{"formula": "HgGa4As4Se", "sg": "R3m", "xc": "r2SCAN + spin-orbit coupling", "remark": "The undoped crystal's own electrons and holes change the coefficient by 10 μV/K or more up to 10¹⁸ per cm³ at 600 K and up to 10¹⁹ at 900 K, and the second set's often at heavier doping and lower temperature too. Those values, of which some even have their sign reversed, hang on the gap, and on giving electrons and holes the same relaxation time. r2SCAN usually makes a gap too narrow. HSE06 gives these bands a gap of 0.90 eV", "intrinsic carrier concentration n_i at room temperature [cm⁻³]": 1.2e+14, "intrinsic carrier concentration n_i at T = 600 K [cm⁻³]": 4.8e+16, "intrinsic carrier concentration n_i at T = 900 K [cm⁻³]": 5e+17}
{"formula": "TeSe", "sg": "P1", "xc": "HSE06 + spin-orbit coupling", "intrinsic carrier concentration n_i at T = 600 K [cm⁻³]": 5.5e+15, "intrinsic carrier concentration n_i at T = 900 K [cm⁻³]": 2.5e+17}
{"formula": "Ba₂ZnBiP", "sg": "P2₁/m, #11", "xc": "HSE06 + spin-orbit coupling", "intrinsic carrier concentration n_i at T = 600 K [cm⁻³]": 9.8e+16, "intrinsic carrier concentration n_i at T = 900 K [cm⁻³]": 1.6e+18}
{"formula": "ZnSnP₂", "sg": "P4̄m2, #115", "xc": "HSE06 + spin-orbit coupling", "intrinsic carrier concentration n_i at T = 600 K [cm⁻³]": 1.3e+14, "intrinsic carrier concentration n_i at T = 900 K [cm⁻³]": 1.7e+16}
{"formula": "defect chalcopyrite ZnIn₂Te₄", "xc": "r2SCAN + spin-orbit coupling", "intrinsic carrier concentration n_i at T = 600 K [cm⁻³]": 3.4e+14, "intrinsic carrier concentration n_i at T = 900 K [cm⁻³]": 3.9e+16}
{"formula": "MoCr₂Si₆", "sg": "C222, #21", "xc": "HSE06 + spin-orbit coupling", "intrinsic carrier concentration n_i at T = 600 K [cm⁻³]": 3.7e+15, "intrinsic carrier concentration n_i at T = 900 K [cm⁻³]": 3.3e+17}
{"formula": "AgVF₆", "sg": "C2/m, #12", "xc": "r2SCAN + spin-orbit coupling", "remark": "The undoped crystal's own electrons and holes change the coefficient by 10 μV/K or more up to 10¹⁹ per cm³ at 900 K, and the second set's often at heavier doping and lower temperature too. Those values hang on the gap, and on giving electrons and holes the same relaxation time. r2SCAN usually makes a gap too narrow. HSE06 gives these bands a gap of 2.10 eV", "intrinsic carrier concentration n_i at T = 600 K [cm⁻³]": 8.7e+16, "intrinsic carrier concentration n_i at T = 900 K [cm⁻³]": 5.5e+18}
{"formula": "Ag2CuSbS4", "sg": "I-42m", "xc": "HSE06 + spin-orbit coupling", "intrinsic carrier concentration n_i at T = 600 K [cm⁻³]": 3.3e+16, "intrinsic carrier concentration n_i at T = 900 K [cm⁻³]": 7.6e+17}
{"formula": "TaAs", "sg": "I41md", "xc": "r2SCAN + spin-orbit coupling", "remark": "The undoped crystal's own electrons and holes change the coefficient by 10 μV/K or more up to 10²⁰ per cm³ at 300 K, up to 10²⁰ at 600 K and up to 10²¹ at 900 K, and the second set's often at heavier doping and lower temperature too. Those values, of which some even have their sign reversed, hang on the overlap, and on giving electrons and holes the same relaxation time. r2SCAN can close a real gap. HSE06 gives these bands no gap", "intrinsic carrier concentration n_i at room temperature [cm⁻³]": 3.5e+19, "intrinsic carrier concentration n_i at T = 600 K [cm⁻³]": 1.1e+20, "intrinsic carrier concentration n_i at T = 900 K [cm⁻³]": 2.2e+20}
{"formula": "BiPtSbO6", "sg": "P-31c", "xc": "r2SCAN + spin-orbit coupling", "intrinsic carrier concentration n_i at T = 900 K [cm⁻³]": 2.2e+16}
{"formula": "HfGeTe₄", "sg": "Cmc2₁, #36", "xc": "r2SCAN + spin-orbit coupling", "remark": "The undoped crystal's own electrons and holes change the coefficient by 10 μV/K or more up to 10¹⁸ per cm³ at 600 K and up to 10¹⁹ at 900 K, and the second set's often at heavier doping and lower temperature too. Those values hang on the gap, and on giving electrons and holes the same relaxation time. r2SCAN usually makes a gap too narrow. HSE06 gives these bands a gap of 0.64 eV", "intrinsic carrier concentration n_i at room temperature [cm⁻³]": 4.5e+15, "intrinsic carrier concentration n_i at T = 600 K [cm⁻³]": 8.2e+17, "intrinsic carrier concentration n_i at T = 900 K [cm⁻³]": 7.2e+18}
{"formula": "rock-salt TbP", "xc": "HSE06", "intrinsic carrier concentration n_i at room temperature [cm⁻³]": 2.3e+20, "intrinsic carrier concentration n_i at T = 600 K [cm⁻³]": 2.4e+20, "intrinsic carrier concentration n_i at T = 900 K [cm⁻³]": 2.7e+20}
{"formula": "Zr₂Ni₂GaBi", "sg": "I4̄2d, #122", "xc": "HSE06 + spin-orbit coupling", "intrinsic carrier concentration n_i at room temperature [cm⁻³]": 3.3e+14, "intrinsic carrier concentration n_i at T = 600 K [cm⁻³]": 4.1e+17, "intrinsic carrier concentration n_i at T = 900 K [cm⁻³]": 6.1e+18}
{"formula": "BaBi2Se4", "sg": "Cmcm", "xc": "HSE06 + spin-orbit coupling", "intrinsic carrier concentration n_i at room temperature [cm⁻³]": 2.9e+15, "intrinsic carrier concentration n_i at T = 600 K [cm⁻³]": 5.7e+17, "intrinsic carrier concentration n_i at T = 900 K [cm⁻³]": 4.7e+18}
{"formula": "CsK₂Sb", "sg": "Fm3̄m, #225", "xc": "HSE06 + spin-orbit coupling", "intrinsic carrier concentration n_i at T = 900 K [cm⁻³]": 3.7e+15}
{"formula": "AgMnO₄", "sg": "P2₁/c, #14", "xc": "HSE06 + spin-orbit coupling", "intrinsic carrier concentration n_i at T = 900 K [cm⁻³]": 1.3e+17}
{"formula": "BiAsTeSe₂", "sg": "R3m, #160", "xc": "HSE06 + spin-orbit coupling", "intrinsic carrier concentration n_i at room temperature [cm⁻³]": 1.4e+16, "intrinsic carrier concentration n_i at T = 600 K [cm⁻³]": 7.4e+17, "intrinsic carrier concentration n_i at T = 900 K [cm⁻³]": 4.8e+18}
{"formula": "GeSb2Se4", "sg": "R-3m", "xc": "r2SCAN + spin-orbit coupling", "remark": "The undoped crystal's own electrons and holes change the coefficient by 10 μV/K or more up to 10¹⁹ per cm³ at 600 K and up to 10¹⁹ at 900 K, and the second set's often at heavier doping and lower temperature too. Those values hang on the gap, and on giving electrons and holes the same relaxation time. r2SCAN usually makes a gap too narrow. HSE06 gives these bands a gap of 0.30 eV", "intrinsic carrier concentration n_i at room temperature [cm⁻³]": 4.2e+16, "intrinsic carrier concentration n_i at T = 600 K [cm⁻³]": 1.3e+18, "intrinsic carrier concentration n_i at T = 900 K [cm⁻³]": 7.5e+18}
{"formula": "InSiTe3", "sg": "P-31m", "xc": "r2SCAN + spin-orbit coupling", "remark": "The undoped crystal's own electrons and holes change the coefficient by 10 μV/K or more up to 10¹⁸ per cm³ at 600 K and up to 10¹⁹ at 900 K, and the second set's often at heavier doping and lower temperature too. Those values, of which some even have their sign reversed, hang on the gap, and on giving electrons and holes the same relaxation time. r2SCAN usually makes a gap too narrow. HSE06 gives these bands a gap of 0.81 eV", "intrinsic carrier concentration n_i at room temperature [cm⁻³]": 2.4e+14, "intrinsic carrier concentration n_i at T = 600 K [cm⁻³]": 2.3e+17, "intrinsic carrier concentration n_i at T = 900 K [cm⁻³]": 3.5e+18}
{"formula": "InS", "sg": "P6₃/mmc, #194", "xc": "r2SCAN + spin-orbit coupling", "intrinsic carrier concentration n_i at T = 900 K [cm⁻³]": 1e+16}
{"formula": "CaP₇", "sg": "P2₁/c, #14", "xc": "r2SCAN + spin-orbit coupling", "remark": "The undoped crystal's own electrons and holes change the coefficient by 10 μV/K or more up to 10¹⁸ per cm³ at 900 K, and the second set's often at heavier doping and lower temperature too. Those values hang on the gap, and on giving electrons and holes the same relaxation time. r2SCAN usually makes a gap too narrow. HSE06 gives these bands a gap of 1.62 eV", "intrinsic carrier concentration n_i at T = 600 K [cm⁻³]": 1.5e+15, "intrinsic carrier concentration n_i at T = 900 K [cm⁻³]": 1.5e+17}
{"formula": "CaBiCuS₃", "sg": "P2₁/m, #11", "xc": "HSE06 + spin-orbit coupling", "intrinsic carrier concentration n_i at T = 600 K [cm⁻³]": 1.7e+15, "intrinsic carrier concentration n_i at T = 900 K [cm⁻³]": 1.5e+17}
{"formula": "BaAg₂GeSe₃S", "sg": "P1, #1", "xc": "HSE06 + spin-orbit coupling", "intrinsic carrier concentration n_i at T = 600 K [cm⁻³]": 4.1e+14, "intrinsic carrier concentration n_i at T = 900 K [cm⁻³]": 3.1e+16}
{"formula": "Ag₂HgSiS₄", "sg": "I4̄2m, #121", "xc": "HSE06 + spin-orbit coupling", "intrinsic carrier concentration n_i at T = 900 K [cm⁻³]": 4.7e+15}
{"formula": "MgCdGe₂P₄", "sg": "I4̄, #82", "xc": "r2SCAN + spin-orbit coupling", "intrinsic carrier concentration n_i at T = 900 K [cm⁻³]": 2.9e+15}
{"formula": "Bi₂MgPtO₆", "sg": "P2₁/c, #14", "xc": "r2SCAN + spin-orbit coupling", "intrinsic carrier concentration n_i at T = 900 K [cm⁻³]": 1.2e+16}
{"formula": "InGeTe₃", "sg": "P3̄1m, #162", "xc": "HSE06 + spin-orbit coupling", "intrinsic carrier concentration n_i at T = 600 K [cm⁻³]": 1.7e+16, "intrinsic carrier concentration n_i at T = 900 K [cm⁻³]": 5.8e+17}
{"formula": "MgHg3Te4", "sg": "P-43m", "xc": "r2SCAN + spin-orbit coupling", "remark": "The undoped crystal's own electrons and holes change the coefficient by 10 μV/K or more up to 10¹⁸ per cm³ at 300 K, up to 10¹⁹ at 600 K and up to 10¹⁹ at 900 K, and the second set's often at heavier doping and lower temperature too. Those values, of which some even have their sign reversed, hang on the gap, and on giving electrons and holes the same relaxation time. r2SCAN usually makes a gap too narrow. HSE06 gives these bands a gap of 0.48 eV", "intrinsic carrier concentration n_i at room temperature [cm⁻³]": 6.2e+16, "intrinsic carrier concentration n_i at T = 600 K [cm⁻³]": 9.1e+17, "intrinsic carrier concentration n_i at T = 900 K [cm⁻³]": 3.3e+18}
{"formula": "Sr3Al2Sn2", "sg": "Immm", "xc": "r2SCAN + spin-orbit coupling", "remark": "The undoped crystal's own electrons and holes change the coefficient by 10 μV/K or more up to 10²¹ per cm³ at 300 K, up to 10²¹ at 600 K and up to 10²¹ at 900 K, and the second set's often at heavier doping and lower temperature too. Those values, of which some even have their sign reversed, hang on the overlap, and on giving electrons and holes the same relaxation time. r2SCAN can close a real gap. HSE06 gives these bands no gap", "intrinsic carrier concentration n_i at room temperature [cm⁻³]": 1.8e+21, "intrinsic carrier concentration n_i at T = 600 K [cm⁻³]": 1.8e+21, "intrinsic carrier concentration n_i at T = 900 K [cm⁻³]": 1.9e+21}
{"formula": "BaAgAuSiTe₄", "sg": "C2, #5", "xc": "r2SCAN + spin-orbit coupling", "remark": "The undoped crystal's own electrons and holes change the coefficient by 10 μV/K or more up to 10¹⁸ per cm³ at 300 K, up to 10¹⁹ at 600 K and up to 10¹⁹ at 900 K, and the second set's often at heavier doping and lower temperature too. Those values hang on the gap, and on giving electrons and holes the same relaxation time. r2SCAN usually makes a gap too narrow. HSE06 gives these bands a gap of 0.44 eV", "intrinsic carrier concentration n_i at room temperature [cm⁻³]": 1.3e+17, "intrinsic carrier concentration n_i at T = 600 K [cm⁻³]": 3.7e+18, "intrinsic carrier concentration n_i at T = 900 K [cm⁻³]": 1.4e+19}
{"formula": "Sr₂AuN", "sg": "Cmcm, #63", "xc": "r2SCAN + spin-orbit coupling", "remark": "The undoped crystal's own electrons and holes change the coefficient by 10 μV/K or more up to 10²⁰ per cm³ at 300 K, up to 10²⁰ at 600 K and up to 10²¹ at 900 K, and the second set's often at heavier doping and lower temperature too. Those values, of which some even have their sign reversed, hang on the gap, and on giving electrons and holes the same relaxation time. r2SCAN can close a real gap. HSE06 gives these bands a gap of 0.05 eV", "intrinsic carrier concentration n_i at room temperature [cm⁻³]": 2.7e+19, "intrinsic carrier concentration n_i at T = 600 K [cm⁻³]": 1.1e+20, "intrinsic carrier concentration n_i at T = 900 K [cm⁻³]": 2.3e+20}
{"formula": "CsYbBr3", "sg": "Pm-3m", "xc": "r2SCAN + spin-orbit coupling", "remark": "The undoped crystal's own electrons and holes change the coefficient by 10 μV/K or more up to 10¹⁸ per cm³ at 300 K, up to 10²⁰ at 600 K and up to 10²¹ at 900 K, and the second set's often at heavier doping and lower temperature too. Those values, of which some even have their sign reversed, hang on the gap, and on giving electrons and holes the same relaxation time. r2SCAN usually makes a gap too narrow. HSE06 gives these bands a gap of 2.36 eV; The holes are so heavy that they may hop rather than move in bands, which the calculation assumes", "intrinsic carrier concentration n_i at room temperature [cm⁻³]": 2.4e+16, "intrinsic carrier concentration n_i at T = 600 K [cm⁻³]": 5.1e+18, "intrinsic carrier concentration n_i at T = 900 K [cm⁻³]": 3.7e+19}